Calculated properties

| crystal | space group | case | functional | remark | formation energy [eV] |
|---|---|---|---|---|---|
| Rb2PdI2Br4 | I4/mmm | neutral Rb vacancy, 36-atom cell, from the pure elements | r2SCAN | - | 4.37 |
| V3C | Pmmn, No. 59 | neutral native C interstitial, 32-atom supercell, C-rich conditions | GAM | doubtful: it includes the strain energy of another functional's geometry | 0.76 |
| Cd2ZnS3 | Pmn21 | neutral Cd vacancy (site 2 of 2), 24-atom cell, from the pure elements | PBEsol | doubtful | 3.93 |
| Y2CSe | P63/mmc, No. 194 | neutral C vacancy, supercell size: 32 atoms, reference: pure elements | PET-OMat-S (machine-learned potential) | - | 1.26 |
| SnGeSi10 | P3m1, No. 156 | neutral Ge-on-Si antisite defect (site 5 of 10), supercell size: 48 atoms, reference: pure elements | BLYP | doubtful: it includes the strain energy of another functional's geometry | 0.16 |
| GaPd2LaGe | P4/nmm, No. 129 | neutral Pd vacancy (5-fold site), supercell size: 30 atoms, reference: pure elements | HSE06 | doubtful: it includes the strain energy of another functional's geometry | 2.16 |
| InAl2Sb3 | Pm | neutral In-on-Sb antisite (site 3 of 6), 48-atom cell, from the pure elements | PBEsol | doubtful | 2.02 |
| ReK3C4N4O2 | P-1, No. 2 | neutral N-on-C antisite defect (site 1 of 2), supercell size: 28 atoms, reference: pure elements | HSE06 | - | 0.71 |
| Ni3Pt | I4/mmm, No. 139 | neutral Ni vacancy (site 3 of 3), 32-atom supercell, Ni-rich conditions | PBEsol | - | 1.48 |
| Sr2Au4ZnSi3 | P-4m2 | neutral Si-on-Au antisite (site 1 of 3), 30-atom cell, from the pure elements | r2SCAN | - | 0.82 |
| CuIr2Sc3 | P4/mmm, No. 123 | neutral Sc vacancy (8-fold site), supercell size: 24 atoms, reference: pure elements | PBEsol | - | 4.19 |
| Zn4Cd2MgO7 | Cm, No. 8 | neutral Zn-on-Cd antisite defect (site 1 of 2), supercell size: 42 atoms, reference: pure elements | MACE-MPA-0 (machine-learned potential) | - | -0.69 |
| Ni4RhTa | F-43m, No. 216 | neutral Ta-on-Ni antisite defect, supercell size: 24 atoms, reference: pure elements | HSE06 | doubtful: it includes the strain energy of another functional's geometry | -0.43 |
| Cd5MgTe6 | R3, No. 146 | neutral Te vacancy (site 1 of 4), supercell size: 24 atoms, reference: pure elements | r²SCAN+D3(BJ) | - | 3.02 |
| Ag2P2O7 | C2/m, No. 12 | neutral O vacancy (site 2 of 3), supercell size: 33 atoms, reference: pure elements | mBEEF | doubtful: it includes the strain energy of another functional's geometry | 3.12 |
| Sn3CuAu4 | P-6m2, No. 187 | neutral Cu-on-Sn antisite defect (site 2 of 2), supercell size: 32 atoms, reference: pure elements | HSE06 | doubtful: it includes the strain energy of another functional's geometry | 0.72 |
| ScPtGe | Pnma | neutral Pt interstitial, 24-atom cell, from the pure elements | LDA | doubtful: it includes the strain energy of another functional's geometry | 0.90 |
| Al2Zn3Te6 | R3, No. 146 | neutral native Zn interstitial, supercell size: 33 atoms, reference: pure elements | HSE06 | doubtful: it includes the strain energy of another functional's geometry | 1.28 |
| SnLa2CaO | P4/mmm, No. 123 | neutral O vacancy, supercell size: 30 atoms, reference: pure elements | SevenNet-l3i5 (machine-learned potential) | - | 5.88 |
| Nb3TaCa3N8 | R-3m, No. 166 | neutral Ta-on-Nb antisite defect, supercell size: 30 atoms, reference: pure elements | r²SCAN+SOC | doubtful: it includes the strain energy of another functional's geometry | -0.35 |
| Na6OTe2 | P-3m1 | neutral Te interstitial, 27-atom cell, from the pure elements | PBEsol | - | 1.16 |
| Ag3Mg | C2/m, No. 12 | neutral Mg-on-Ag antisite defect (site 3 of 3), 32-atom supercell, Ag-rich conditions | r²SCAN+SOC | doubtful: it includes the strain energy of another functional's geometry | 0.43 |
| SnPt3S8 | - | neutral Sn-on-Pt antisite (site 1 of 2) in a sheet, 36-atom cell, from the pure elements | HSE06 | - | -0.10 |
| PtY8Se3S4 | R-3m, No. 166 | neutral interstitial H, supercell size: 32 atoms, reference: pure elements | optB88-vdW | doubtful: it includes the strain energy of another functional's geometry | -0.12 |
| Sc3Rh2Al | P4/mmm | neutral Rh-on-Sc antisite (next to 4 Al, 4 Rh and 6 Sc), 24-atom cell, from the pure elements | HSE06 | doubtful: it includes the strain energy of another functional's geometry | 0.51 |
| SnPbSSe | Cm, No. 8 | neutral Se vacancy (site 2 of 2), supercell size: 36 atoms, reference: pure elements | PBEsol | doubtful | 2.13 |
| HfMgO3 | R-3, No. 148 | neutral Hf vacancy, supercell size: 40 atoms, reference: pure elements | PET-OMat-S (machine-learned potential) | - | 15.17 |
| ordered Mn5Ge1.5Si1.5 | P-62m, No. 189 | neutral Mn vacancy (next to 3 Ge, 10 Mn and 2 Si), supercell size: 32 atoms, reference: pure elements | r2SCAN | - | 1.42 |
| AlRh3La2Si4 | P-4m2, No. 115 | neutral Rh vacancy (5-fold site), supercell size: 30 atoms, reference: pure elements | LAK | doubtful: it includes the strain energy of another functional's geometry | 2.13 |
| Hf2ZrNbS8 | Pm | neutral S vacancy (site 5 of 8), 24-atom cell, from the pure elements | PET-OMAD-S (machine-learned potential) | doubtful: it includes the strain energy of another functional's geometry | 3.22 |
| IrRuY4 | C2/c, No. 15 | neutral Y vacancy (4-fold site), supercell size: 24 atoms, reference: pure elements | BEEF-vdW | doubtful: it includes the strain energy of another functional's geometry | 1.97 |
| GaFeMn6N2 | Fm-3m, No. 225 | neutral Ga-on-Mn antisite defect, supercell size: 40 atoms, reference: pure elements | r2SCAN | - | 1.45 |